cubic cesium potassium antimonide (-3% (001) biaxial strain) was studied in DFT-r2SCAN, where its volume equals 39.1 Å³/atom.
Within HSE06+D3(BJ), RaGa2Br6 [R3] is found to have a bulk modulus of 10 GPa.
Within DFT-HSE06, Tl2TeS4 [I4/m] is found to have a theoretical band gap of 1.69 eV.
Within r²SCAN+SOC, Ba2LaAu [P4/mmm] is found to have a density of states within about 0.2 eV of the Fermi level of 1.375 states/eV per atom and a mean Fermi velocity of 2.929 10⁵ m/s.